Calculated properties

| formula | symmetry | case | method | remark | isotropic ¹⁷⁷Hf hyperfine coupling a [MHz] | axial ¹⁷⁷Hf hyperfine coupling b (A∥ = a + 2b) [MHz] |
|---|---|---|---|---|---|---|
| monoclinic HfO2 | P21/c | In on Hf's site next to N on O's site, charge -1, spin 1/2, on the O site with 3 Hf at a mean 2.08 Å, about C1 symmetry, nucleus: Hf with 6 O at 2.04 to 2.25 Å and 1 N at 2.16 Å, 2.16 Å from the atom with the most spin | r²SCAN on HSE06 geometries | this charge is never the stable one; the isotropic part lacks core polarization | -25.9 | -0.67 |